DFT results

At the B2GP-PLYP-D3(BJ)//ωB97X-D3(BJ) level, the gas-phase DEA pathway of ZnCl(OH) with ZnCl⁻ as the ionic fragment and OH as the neutral fragment (remark: not checked against measurements) shows a thermochemical threshold energy at 0 K of 2.01 eV.
At the B2GP-PLYP-D3(BJ)//ωB97X-D3(BJ) level, the gas-phase dissociative ionization e⁻ + Sn(O)Me2 → SnMe2 + O⁺ + 2 e⁻ (remark: not checked against measurements) shows a thermochemical threshold energy at 0 K of 17.32 eV.
According to B2GP-PLYP-D3(BJ)//ωB97X-D3(BJ), the gas-phase dissociative ionization e⁻ + SnH2(py) → SnH2 + pyridine⁺ + 2 e⁻ (py: pyridine) (remark: not checked against measurements) has a thermochemical threshold energy at 0 K of 10.12 eV.
According to CCSD(T)//ωB97X-D3(BJ), the gas-phase dissociative ionization e⁻ + GaMe2(NSi2H6) → GaMe2⁺ + NSi2H6 + 2 e⁻ (remark: not checked against measurements) has a thermochemical threshold energy at 0 K of 10.42 eV.